{"compound": "SiO2(101) (α-cristobalite, OCH3 coverage 4.9 nm⁻²)", "system": "reaction OMe* + SiMe3(NMe2) → NMe2* + SiMe3(OMe) (SiMe3(NMe2) = (dimethylamino)trimethylsilane), lateral cell area: 1.63 nm²", "method": "r2SCAN+rVV10", "remark": "not checked against measurements", "reaction energy (from the separated reactants to the adsorbed products) [eV]": -0.43, "reaction energy (from the separated reactants to the separated products) [eV]": 0.02, "desorption energy of the gaseous product [eV]": 0.46}
{"compound": "W(110) with its terrace covered by 0.9 Cl per nm²", "system": "etch step *WCl3 + *Cl → WCl4(g) (the W is an adatom, and takes Cl from the terrace), lateral cell area of 1.13 nm²", "method": "RPBE//r2SCAN+rVV10", "remark": "not checked against measurements; the open-shell product is less sure", "reaction energy (to the separated products) [eV]": 4.10}
{"compound": "reaction Mo(CH2CHCH2)Cp(CO)2* → Mo(cyclo[CCHCHCHCH])(CH2CHCH2)(CO)2* + H* on Mo(110)", "method": "optB88-vdW//rev-vdW-DF2", "remark": "this method puts whole depositions too far uphill", "reaction energy (each species adsorbed separately) [eV]": -0.69}
{"compound": "the reaction chain-C6* → CCCC* + C2* on Si-terminated C54-TiSi2(111)", "system": "chain-C6: a chain of bare carbon atoms", "method": "RPBE//rev-vdW-DF2", "remark": "not checked against measurements; the surface itself rearranges", "reaction energy (each species adsorbed separately) [eV]": 0.70}
{"compound": "loss of one H atom from adsorbed CHCHC to the Rh(111) surface, leaving CCHC* and H*, at an iodine precoverage of 4.0 atoms per nm²", "system": "simulation cell of 1.01 nm² in the surface plane", "method": "rev-vdW-DF2", "remark": "not checked against measurements", "reaction energy (each species adsorbed separately) [eV]": 0.34}
{"compound": "elementary step N2H4* → 2NH2* on HfN(100) (Hf/N-terminated)", "method": "optB88-vdW//rev-vdW-DF2", "remark": "not checked against measurements; the program warned about an electronic state", "reaction energy (each species adsorbed separately) [eV]": -2.89}
{"compound": "clean Ru(0001) surface", "system": "reaction RuO4 → RuO3* + O* at a full inhibitor layer of trimethoxy(propyl)silane (bound by Si(nPr)(OMe)3 → SiC6H15O3* + ½ H2; 1.9 per nm²), lateral cell area: 1.57 nm²", "method": "optB88-vdW//r2SCAN+rVV10", "remark": "not checked against measurements; its electronic state is in doubt", "reaction energy (from the separated reactants to the adsorbed products) [eV]": -4.29}
{"compound": "amorphous HfO2 with 6.7 OH/nm²", "system": "reaction O-H* + Hf(NMe2)4 → O-Hf(NMe2)3* + HNMe2 (Hf(NMe2)4 = tetrakis(dimethylamido)hafnium) at a full inhibitor layer of benzenethiol (bound by PhSH + OH* → C6H5S* + H2O; 4.2 per nm²), less one molecule per cell,, lateral cell area: 1.19 nm²", "method": "r2SCAN+rVV10", "remark": "not checked against measurements; a surface atom is drawn up, over an unknown barrier; one patch of a glass that a learned potential made", "reaction energy (from the separated reactants to the adsorbed products) [eV]": -0.60}
{"compound": "N-transfer step from adsorbed CH3N to the Cu(111) surface, CH3N* → CH3* + N*", "method": "r2SCAN+rVV10//rev-vdW-DF2", "remark": "not checked against measurements", "reaction energy (each species adsorbed separately) [eV]": 1.20}
{"compound": "reaction Ir(hfac)(CO)2* + O* → Ir(CF3C(O)CC(CF3)O)(CO)2* + OH* on Ir(111)", "system": "hfac: hexafluoroacetylacetonate", "method": "r2SCAN+rVV10//rev-vdW-DF2", "remark": "this method puts whole depositions too far uphill", "reaction energy (each species adsorbed separately) [eV]": 0.13}
{"compound": "surface decomposition of AlCl3F* to AlCl2F* + Cl* on the Al termination of Al3Ti(110)", "method": "RPBE//rev-vdW-DF2", "remark": "this method puts whole depositions too far uphill", "reaction energy (each species adsorbed separately) [eV]": -0.41}
{"compound": "reaction TaNF* → TaN* + F* on N-terminated ε-TaN(10-11)", "method": "optB88-vdW//rev-vdW-DF2", "remark": "this method puts whole depositions too far uphill", "reaction energy (each species adsorbed separately) [eV]": 0.21}